the reaction IrCp(CO)2(g) + 11/4 O3(g) → Ir(s) + 3/4 CpH(g) + 5/4 CO2(g) + 2 CO(g) + 11/4 O2(g) + 1/4 H2O(g); rev-vdW-DF2 (remark: this method missed its lab check, putting depositions too far uphill); electronic contribution to the reaction energy: -8.13 eV; reaction free energy ΔG(T = 200 °C, pi = 1 bar for each gas): -10.42 eV; reaction free energy ΔG(T = 300 °C, pi = 1 bar for each gas): -10.89 eV; reaction free energy ΔG(T = 400 °C, pi = 1 bar for each gas): -11.34 eV
beta-Ga2O3 (010) (clean surface), F atom (in C5HF6O2; bonded to C; F-C 1.33 Å; one of 3 alike) of reacted hexafluoroacetylacetone (enol) (split into C5HF6O2 (on Ga and O) and H (on O)), coverage = 0.73/nm2; r²SCAN ΔSCF on r²SCAN+rVV10 geometries (remark: not checked against measurements; the surface is metastable, as it has a lower form; other products may be lower); ΔEB(F 1s) vs. F bonded to C in gas-phase Hhfac, mean of 3 alike atoms: -0.32 eV; initial-state part of the F 1s shift (relative to F bonded to C in gaseous Hhfac, a mean over 3 such atoms): 0.63 eV; final-state (screening) part of the F 1s shift (relative to F bonded to C in gaseous Hhfac, a mean over 3 such atoms): -0.95 eV
4H-SiC (P63mc), O–Ga complex (O_C–Ga_Si), 4H polytype, charge 0, spin 1/2, on the hexagonal site of Si and the quasi-cubic site of C, about C1 symmetry, nucleus: Si with 3 C at 1.85 Å, with the most spin; PBEsol on HSE06 geometries; site spin magnetisation (Voronoi-cell integration): 0.292 electrons
RuSi (Pm-3m), pure shear stress on the (112) plane in the [-1-11] direction; r2SCAN meta-GGA (remark: past the first instability in r2SCAN); normal strain εn across the shear plane at γ = 17.5%: 0.5 %; normal strain εn across the shear plane at γ = 21%: 1.3 %; normal strain εn across the shear plane at γ = 24.5%: 2.1 %; normal strain εn across the shear plane at γ = 28%: 2.7 %
amorphous InGaZnO_x (In/Ga/Zn molar ratio 1/3/6), O atom (bonded to 1 Ga and 3 Zn; 3.42 Å from the defect) at interstitial H (charge -1; as a hydroxyl; nearest metals Zn at 2.3 Å, Zn at 2.4 Å, Ga at 2.6 Å, Zn at 2.6 Å and In at 3.0 Å); HSE06 on r²SCAN geometries (remark: such values missed their lab check; a learned potential made the glass; metals trap two of the electrons, and in HSE06 such forms are almost never as stable as charge +1; includes a lasting rearrangement of the glass; the sign means little, as η is near 1); C_Q(¹⁷O): -3.59 MHz
4-layer GaS with AbbA BccB CaaC BccB stacking, atomic planes listed from the bottom, A/B/C for anions and a/b/c for cations; optB86b-vdW (remark: not checked against measurements); change in average atomic-site electrostatic potential from layer 1 to layer 2 (numbered from the bottom up): -8.3 mV; change in average atomic-site electrostatic potential from layer 2 to layer 3 (numbered from the bottom up): -16.0 mV; change in average atomic-site electrostatic potential from layer 3 to layer 4 (numbered from the bottom up): 8.3 mV
interstitial H atom near the interface of Al2O3 with Al0.25Ga0.75N(0001), 2.4 Å into the Al0.25Ga0.75N from interface 2, the N face, (000-1), of Al0.25Ga0.75N against Al2O3, bonded to 1 N at charge +1, bonded to 2 Al + 1 Ga at charge -1; TASK (remark: one site in one model; one charge is only metastable; the same calculation in HSE06 missed its lab check); Et − Ev (+1/0), Al0.25Ga0.75N: 4.25 eV
zircon-type HfSiO4, H–Si complex (H_i–Si_Hf), charge 0, spin 1/2, about C1 symmetry, nucleus: Hf with 8 O at 2.07 to 2.27 Å, 6.97 Å from the atom with the most spin; PBEsol on HSE06 geometries (remark: this charge is never the stable one; the isotropic part lacks core polarization); isotropic component of the ¹⁷⁷Hf hyperfine tensor: 3.01 MHz; ¹⁷⁷Hf dipolar HFC A_dip (A∥ = A_iso + 2A_dip): 0.17 MHz